Calculated properties

SevenNet-l3i5 (machine-learned potential) predicts that Au₃Ag₂In₂Sb₃ in Pm, no. 6 (remark: doubtful: it relaxed to a cell whose proportions differ from the given one's by over 8%) has a ΔEf of -0.02 eV/atom.